At the RPBE//r²SCAN+rVV10 level, the reaction N (adatom) + Ge (top layer) → N (top layer) + Ge (adatom) (an adatom's exchange into the top layer) on unpassivated, adsorbate-free Ge(001) surface, 2×1 (2.56 nm² simulation cell) (remark: not checked against measurements; its electronic state is in doubt) shows an E_a from an intermediate of 0.25 eV, a reverse barrier height with respect to an intermediate of 0.37 eV and an overall energy barrier (largest rise from any state to a later one) of 0.32 eV.

According to DD-r²SCAN, Se_N in beta-silicon nitride (No. 176) (N site surrounded by 3 Si atoms averaging 1.73 Å away, m_tot(q = +1) = 0 μB, m_tot(q = 0) = 1 μB, q = +1 not in its ground-state configuration) (remark: one charge is never the lowest (negative U); one vibration describes it poorly; from an extrapolated curve; such values missed their lab check) has a Huang–Rhys S of the final charge state 0 after a vertical transition at the geometry of charge state +1 of 60.

At the RPBE level, the Σ83 (735)[11-2] symmetric tilt grain boundary in fluorite NiSi2 (remark: not checked against measurements) shows a work of separation, W_sep of 1.32 J m⁻².

At the DFT-r2SCAN level, In_Si in tetragonal ordered Ge₀.₂₅Si₀.₇₅ (No. 115) (ordered alloy, Wyckoff 2g, site coordination 2 Si + 2 Ge, d_avg = 2.38 Å) shows a number of unpaired electrons in the 0 charge state of 1, a number of unpaired electrons in the -1 charge state of 0.0 and an on-site magnetic moment of In in the 0 charge state, integrated over the PAW sphere of 0.06 Bohr magnetons.

At the DFT-HSE06 level, an O₂Si-back-bonded Si dangling bond near the SiO₂/Si(111) interface (1.4 Å into the amorphous SiO2 from interface 1, total charge 0, reaction: Si• + NH3 → Si-NH2 + H) (remark: one path at one site in one model; the released atom ends up bonded, not free; an end point may not be fully relaxed; not checked against measurements) shows an initial-state energy relative to the isolated neutral dangling bond and gas-phase NH₃ of 0.27 eV.

At the r²SCAN+rVV10 level, SOCl2 adsorbed on bare Si(100), with buckled dimers (p(2×2)) (coverage 0.85 per nm², intact) (remark: at best metastable, as a reacted form is lower in r2SCAN+rVV10; a bond of the surface opens) shows a shortest Cl_ads–Si_surf bond distance of 2.18 Å, a shortest O_ads–Si_surf bond distance of 1.75 Å, a maximum adsorption-induced S–Cl bond length change of 0.363 Å and a maximum adsorption-induced S–O bond length change of 0.179 Å.

According to DFT-r2SCAN, an O atom (bonded to 1 In and 3 Zn; 3.89 Å from the defect) at an O vacancy (charge +2; the missing O was bonded to 3 In and 2 Zn; nearest metals Zn at 2.2 Å, In at 2.4 Å, In at 2.4 Å, Zn at 2.4 Å and In at 2.6 Å) in indium zinc oxide (amorphous, 1 In per 2 Zn) (remark: such values missed their lab check; a learned potential made the glass) has a ¹⁷O C_Q of -3.03 MHz and an asymmetry η_Q of the quadrupole coupling tensor of 0.09.

According to DFT-r2SCAN, a Ga atom (bonded to 4 O; 2.40 Å from the defect) at interstitial H (charge -1; as a hydroxyl; nearest metals Ga at 2.4 Å, Zn at 2.6 Å, Ga at 2.6 Å, In at 2.7 Å and In at 2.9 Å) in non-crystalline InGaZnO₄ formed by cooling at 3 kelvin per picosecond (remark: such values missed their lab check; a learned potential made the glass; metals trap two of the electrons, and in HSE06 such forms are almost never as stable as charge +1; includes a lasting rearrangement of the glass) has a ⁷¹Ga quadrupole coupling C_Q (eQV_zz/h) of -10.6 MHz and an asymmetry η_Q of the quadrupole coupling tensor of 0.44.